DFT results

Calculations on Ru₃IrAs₁₂ in R3̄ with r2SCAN yield a net moment of 0.00 μB/atom.
With r2SCAN, we obtain for ZnAl2Se4 in I-4 an electronic permittivity of 5.64, a lowest optical vibration at Γ of 85 cm⁻¹, a highest vibration at Γ, with the longitudinal shift of 399 cm⁻¹ and a polar coupling factor 1/ε∞ − 1/ε0 of 0.0569.
Calculations on Pb₂HgBr₆ in P3̄1m with optB86b-vdW yield a density of 5.99 g/cm³.
Calculations on SnGeOF₂ in C2/m with rev-vdW-DF2 yield an energy of formation of -1.92 eV/atom.
Calculations on Rb2SrTa2O7 in I4/mmm with HSE06 yield a computed band gap of 3.61 eV.
Calculations on HfGeTe₄ in Cmc2₁ with r2SCAN+D4 yield a mean electron mass of 0.43 m_e.
Calculations on Ni6HgIn5 in Pmm2 with r2SCAN+rVV10 yield a net moment of 0.00 μB/atom.
With optB86b-vdW, we obtain for GaSnBr₃ in R3̄ a density of 4.09 g/cm³ and an energy above competing phases of 37 meV/atom.
Calculations on NiAsP in P2₁3 with r2SCAN yield a width of the hyperbolic range of photon energy of 0.00 eV, a chroma C* of 1, a lightness L* of 82, a redness a* of -1, a yellowness b* of 0.00 and a least plasma energy over polarisations of 1.65 eV.
With r2SCAN+rVV10, we obtain for La4B2N5 in C2/m a volume of 14.8 Å³/atom.
Calculations on SrNb2Se4 in Pmn21 with r2SCAN+rVV10 yield an energy of formation of -1.35 eV/atom.
Calculations on Ge₂SiC₃ in Cmc2₁ with r2SCAN yield a volume of 11.4 Å³/atom.